Computed values

Formula & Space group & Case & Functional & Result & experimental value \\
\hline
cubic sodium hexafluorophosphate(001) & Fm$\bar{3}$m, cubic & film thickness 11.7 Å & PBE & calculated lowest direct bandgap 6.881 eV & - \\
hexagonal TiMoN$_{2}$ & P$\bar{6}$m2, hexagonal & - & PBEsol & minimum optical phonon frequency ω$_{min}$ at the Γ point (imaginary modes negative) 246.1 cm⁻¹ & - \\
3C-silicon carbide(110) & F$\bar{4}$3m, cubic & 6.2-Å-thick slab passivated with hydrogen & r²SCAN & calculated lowest direct bandgap 2.883 eV & bulk SiC (3C, F-43m): smallest direct gap = 6.0 eV (298 K) \\
trigonal Li$_{5}$Al$_{4}$(10$\bar{1}$0) & P$\bar{3}$m1, trigonal & film thickness 7.7 Å & PBEsol & surface energy γ 0.98 J m-2 & - \\